Computed values

r2SCAN+rVV10 run on NbSe4W, ultrathin sheet finished: DOS within ~0.4 eV of EF = 0.449 states/eV per atom